DFT results

Formula; Space group; System; Method; Remark; Result
Bi2CaLi2Na2; #166; -; HSE06; -; "theoretical largest gap near EF 0.904 eV; theoretical HOMO-LUMO energy gap ΔEHL 0.904 eV"
PtLa; #63; (100) facet, 7.9 Å thick layer; r²SCAN; -; DOS near EF (about ±0.2 eV) 0.766 states/eV per atom
GaAu; #62; substitutional Si impurity at the Ga site (Si_Ga), with 12.5% silicon; TPSS; -; DOS near EF (about ±0.4 eV) 0.270 states/eV per atom
PbThRb2S4; #10; neutral Th vacancy (V_Th), 32 atoms per supercell; r²SCAN; -; "mean outward relaxation of the nearest neighbours around the defect 0.400 Å; maximum atomic displacement in the host lattice 0.731 Å"
Ga2FeY8; #12; -; WC; -; DOS near EF (about ±0.4 eV) 1.022 states/eV per atom
InPd5; #155; -; rev-vdW-DF2; -; DOS near EF (about ±0.4 eV) 1.019 states/eV per atom
TaHfC2; #156; substitutional Zr impurity at the Hf site (Zr_Hf) (site 1 of 3), 1 in every 9 substituted; mBEEF; doubtful: it includes the strain energy of another functional's geometry; energy of substitution 0.20 eV
In2Cu2Pd2TiZr; #115; -; N12; -; DOS near EF (about ±0.4 eV) 0.478 states/eV per atom
Ga2CuAsTe2; #119; (100) facet, 4.2 Å thick layer; PBEsol; -; conduction band minimum below the vacuum level 3.90 eV
Au2GeSb; #166; neutral Ge-on-Sb antisite defect (Ge_Sb), 28 atoms per supercell; r²SCAN; -; "mean outward relaxation of the nearest neighbours around the defect -0.116 Å; maximum atomic displacement in the host lattice 0.123 Å"
Zn4CuPd3Sr2; #115; substitutional Al impurity at the Zn site (Al_Zn) (site 1 of 3), with 12.5% aluminum; HSE06; -; DOS near EF (about ±0.4 eV) 0.368 states/eV per atom
ZrMg14Ca; #123; neutral Ca-on-Mg antisite defect (Ca_Mg) (site 4 of 5), 32 atoms per supercell, pure elements as reference; r2SCAN-L; doubtful: it includes the strain energy of another functional's geometry; energy of formation 0.21 eV
Cr2WV; #123; substitutional Hf impurity at the W site (Hf_W), 1 in every 8 substituted; PBEsol; doubtful: the average over energy may be far from the value at the Fermi level itself, and can even change the other way; DOS near EF (about ±0.4 eV) 0.688 states/eV per atom
Zn8Ir4Sr; #12; neutral Ir-on-Zn antisite defect (Ir_Zn) (next to 4 Ir and 6 Zn), 26 atoms per supercell, pure elements as reference; PET-OMat-S (machine-learned potential); -; energy of formation 0.56 eV
Co2GeSi; #146; substitutional Sb impurity at the Ge site (Sb_Ge) (site 2 of 2), 1 in every 8 substituted; PBEsol; -; energy of substitution 1.50 eV
Ta4HfB6; P2/m; -; SevenNet-0 (machine-learned potential); -; volume per atom 11.0 Å³ per atom